According to ωB97M-V//r2SCAN+rVV10 with a CCSD(T) cluster correction, the reaction CH3(g) + H* → CH4(g) (abstraction by a radical) at a surface C atom at a step's edge on 4H-SiC(0001) with bilayer steps and an adsorbed H layer (2.62 nm² slab cell) (remark: not checked against measurements) has a reactant adsorption energy (negative if bound) of -0.17 eV, a reaction energy from separated reactants to separated products of -0.18 eV, an energy of reaction from isolated reactants to adsorbed products, before any product desorbs of -0.34 eV and a desorption energy of the volatile product of 0.16 eV.